* gas-phase ion-pair formation e⁻ + nPrNH2 → NH2CH2CH2⁺ (rearranged) + CH3⁻ + e⁻, parent molecule: propylamine: r²SCAN-D4//ωB97X-D3(BJ) (remark: not checked against measurements) thermochemical threshold at 0 K 8.89 eV
* gas-phase dissociative electron attachment e⁻ + Zr(NMe2)4 → Zr(NMe2)3⁻ + NMe2: PBE0-D3(BJ)//ωB97X-D3(BJ) (remark: not checked against measurements) thermochemical threshold at 0 K 3.56 eV